DFT results

crystal, space group, system, theory, result
La2MnFeO6, R-3, -, SevenNet-l3i5 (machine-learned potential), minimum optical phonon frequency ω_min at the Γ point (imaginary modes negative) -256.7 cm⁻¹
InGaAlP3, No. 107, -, PET-MAD-S 1.6 (machine-learned potential), minimum optical phonon frequency ω_min at the Γ point (imaginary modes negative) 54.58 cm⁻¹
MgPdPtGe2, No. 119, -, HSE06 hybrid DFT, minimum optical phonon frequency ω_min at the Γ point (imaginary modes negative) 25.73 cm⁻¹
Ti3Sb, No. 63, -, PET-OMat-S (machine-learned potential), minimum optical phonon frequency ω_min at the Γ point (imaginary modes negative) -47.35 cm⁻¹
Ga6NP4As, P3m1, -, GFN1-xTB (tight binding), minimum optical phonon frequency ω_min at the Γ point (imaginary modes negative) 39.65 cm⁻¹
CsLiCdF6, No. 163, -, PET-MAD-S 1.6 (machine-learned potential), minimum optical phonon frequency ω_min at the Γ point (imaginary modes negative) 35.17 cm⁻¹
Ag6Sn, No. 166, -, GFN1-xTB (tight binding), minimum optical phonon frequency ω_min at the Γ point (imaginary modes negative) 49.96 cm⁻¹
MgCu2WN4, No. 121, -, PET-MAD-S 1.6 (machine-learned potential), minimum optical phonon frequency ω_min at the Γ point (imaginary modes negative) 129.2 cm⁻¹
VTaSiC3, No. 156, -, PET-MAD-S 1.6 (machine-learned potential), minimum optical phonon frequency ω_min at the Γ point (imaginary modes negative) 125.5 cm⁻¹
Nb5Sb, Cmmm, -, HSE06 hybrid DFT, minimum optical phonon frequency ω_min at the Γ point (imaginary modes negative) 87.78 cm⁻¹
HgSnBi2, No. 123, -, PET-OMat-S (machine-learned potential), minimum optical phonon frequency ω_min at the Γ point (imaginary modes negative) 33.69 cm⁻¹
Ta5Cr2, C2/m, -, DFT (PBEsol), minimum optical phonon frequency ω_min at the Γ point (imaginary modes negative) 84.82 cm⁻¹
WAu4, No. 87, -, DFT (PBEsol), minimum optical phonon frequency ω_min at the Γ point (imaginary modes negative) 78.50 cm⁻¹
Mg5Mn2Se3Te4, R3m, -, PET-OMat-S+D3(BJ) (machine-learned potential), minimum optical phonon frequency ω_min at the Γ point (imaginary modes negative) 17.15 cm⁻¹
C8H9NSe, No. 2, at 0.5 GPa, HSE06+D3(BJ), minimum optical phonon frequency ω_min at the Γ point (imaginary modes negative) 50.59 cm⁻¹
Na2ZrF6, No. 162, -, PET-MAD-S 1.6 (machine-learned potential), minimum optical phonon frequency ω_min at the Γ point (imaginary modes negative) 71.38 cm⁻¹
Pt3Au2Ga2, No. 166, -, r2SCAN meta-GGA, minimum optical phonon frequency ω_min at the Γ point (imaginary modes negative) 60.16 cm⁻¹
C14H24CoN2O15As4, C2/c, -, rVV10, minimum optical phonon frequency ω_min at the Γ point (imaginary modes negative) 24.29 cm⁻¹
Ag2HgSiSeTe3, No. 8, -, MACE-MPA-0+D3(BJ) (machine-learned potential), minimum optical phonon frequency ω_min at the Γ point (imaginary modes negative) 17.95 cm⁻¹
Hf8Ru3Pd, No. 123, -, DFT (PBEsol), minimum optical phonon frequency ω_min at the Γ point (imaginary modes negative) 35.55 cm⁻¹
Mg3S2Te, No. 186, -, DFT (PBEsol), minimum optical phonon frequency ω_min at the Γ point (imaginary modes negative) 25.85 cm⁻¹; mean clamped-ion dielectric constant 4.785; direction-averaged n(0) 2.187
PdAu8, No. 139, -, MACE-MPA-0 (machine-learned potential), minimum optical phonon frequency ω_min at the Γ point (imaginary modes negative) 63.70 cm⁻¹
TiPdAl, No. 194, -, EAM (force field), minimum optical phonon frequency ω_min at the Γ point (imaginary modes negative) -31.52 cm⁻¹
Ti2AuAl, No. 139, -, MACE-MPA-0 (machine-learned potential), minimum optical phonon frequency ω_min at the Γ point (imaginary modes negative) 123.0 cm⁻¹
Hf2VC2N, No. 44, -, PET-MAD-S 1.6 (machine-learned potential), minimum optical phonon frequency ω_min at the Γ point (imaginary modes negative) 134.1 cm⁻¹
Mg3ZnAl2P2N8, No. 1, -, PET-OMat-S (machine-learned potential), minimum optical phonon frequency ω_min at the Γ point (imaginary modes negative) 154.1 cm⁻¹
GaVO4, No. 141, -, DFT (PBEsol), minimum optical phonon frequency ω_min at the Γ point (imaginary modes negative) 108.7 cm⁻¹; mean clamped-ion dielectric constant 4.708; strong optical absorption onset E_onset at 10 μm⁻¹ 3.341 eV; reflectivity R(λ = 589 nm) 18.99 %; refractive index at a wavelength of 589 nm 2.545; k at 589 nm 0.000
Rb2PdPtO4, No. 38, -, SevenNet-0 (machine-learned potential), minimum optical phonon frequency ω_min at the Γ point (imaginary modes negative) 58.11 cm⁻¹
RuAs4, No. 20, -, DFT (PBEsol), minimum optical phonon frequency ω_min at the Γ point (imaginary modes negative) 94.66 cm⁻¹
Sc2Si4O11, No. 2, -, MACE-MPA-0+D3(BJ) (machine-learned potential), minimum optical phonon frequency ω_min at the Γ point (imaginary modes negative) -126.8 cm⁻¹
In6GaN6Sb, R3m, -, PET-OMAD-S (machine-learned potential), minimum optical phonon frequency ω_min at the Γ point (imaginary modes negative) 14.28 cm⁻¹
BaFeSbO6, No. 149, -, SevenNet-0 (machine-learned potential), minimum optical phonon frequency ω_min at the Γ point (imaginary modes negative) 81.13 cm⁻¹